First-principles data

Q: What does RPBE//rev-vdW-DF2 give for the reaction SiH4* → SiH3* + H* on Si-terminated MnP-type RhSi(011) (axes b < a < c) precovered with 4.4 PF3 per nm² (A = 1.58 nm²) (remark: no saddle was found on the path)?
A: The energy of the proposed path's top above the separately adsorbed products is 0.24 eV.

Task: estimate the RPBE//rev-vdW-DF2 result for Si$_{3}$H$_{8}$* → SiH$_{3}$SiH$_{2}$* + SiH$_{3}$* on tetragonal MoSi$_{2}$(112) (Si-terminated) with 14.5 F/nm² preadsorbed (A = 1.24 nm²) (remark: the surface itself rearranges; the layer rearranges into a higher form than its reference, and a lower one may exist; an adsorbed state may be short-lived; the layer has a lower arrangement that the search missed; counts from the reactant's rearranged layer; may include a further rebuilding of the surface; no saddle, and the path may rise further).
Answer: energy of the proposed path's top above the separately adsorbed products 0.94 eV

Task: estimate the optB88-vdW//rev-vdW-DF2 result for the reaction of adsorbed CoCl$_{2}$ with adsorbed hydrogen to form adsorbed CoCl and adsorbed HCl on Co/Si-terminated CoSi(100) carrying 15.4 preadsorbed H atoms per nm² (A = 1.17 nm²) (remark: the same calculation in rev-vdW-DF2 missed its lab check on clean surfaces' barriers; the program warned about an electronic state; no saddle, and the path may rise further).
Answer: energy of the proposed path's top above the separately adsorbed products 0.95 eV

Q: What does r2SCAN+rVV10//rev-vdW-DF2 give for the dissociation of adsorbed N$_{2}$O into adsorbed NO and N on N(CH$_{3}$)$_{2}$-precovered Mo(110) (4.5 N(CH$_{3}$)$_{2}$ per nm²) (A = 1.12 nm²) (remark: the same calculation in rev-vdW-DF2 missed its lab check on clean surfaces' barriers; the layer rearranges into a higher form than its reference, and a lower one may exist; no saddle, as the path falls straight to the products)?
A: The energy of the proposed path's top above the separately adsorbed products is 2.90 eV.

Q: What does r2SCAN+rVV10//rev-vdW-DF2 give for the surface reaction Si$_{2}$H$_{6}$_ad → SiH$_{3}$SiH$_{2}$_ad + H_ad on Si-terminated TaSi$_{2}$(10-12) in the presence of 9.2 coadsorbed Cl per nm² (A = 1.53 nm²) (remark: the same calculation in rev-vdW-DF2 missed its lab check on clean surfaces' barriers; the surface itself rearranges; the layer rearranges into a higher form than its reference, and a lower one may exist; the layer has a lower arrangement that the search missed; counts from the reactant's rearranged layer; the top may be too high, as its layer is in a higher form than the reactant's; may include a further rebuilding of the surface; the layer is metastable; no saddle was found on the path)?
A: The energy of the proposed path's top above the separately adsorbed products is 0.85 eV.

Task: estimate the optB88-vdW//rev-vdW-DF2 result for the reaction SiH$_{2}$Cl$_{2}$* → SiHCl$_{2}$* + H* on Ru/Si-terminated CsCl-type RuSi(110) with 16.5 Ru per nm² preadsorbed (A = 0.97 nm²) (remark: the same calculation in rev-vdW-DF2 missed its lab check on clean surfaces' barriers; the surface itself rearranges; the program warned about an electronic state; an adsorbed state may be short-lived; no saddle was found on the path; further bonds break past the saddle).
Answer: energy of the proposed path's top above the separately adsorbed products 2.04 eV

Q: What does RPBE//rev-vdW-DF2 give for O$_{3}$(a) → O$_{2}$(a) + O(a) on the Ir(211) surface with a preadsorbed oxygen density of 9.1 atoms/nm² (A = 1.09 nm²) (remark: the layer rearranges into a higher form than its reference, and a lower one may exist; the layer has a lower arrangement that the search missed; the search may have missed a lower arrangement of the layer; no saddle, as the path falls straight to the products)?
A: The energy of the proposed path's top above the separately adsorbed products is 2.33 eV.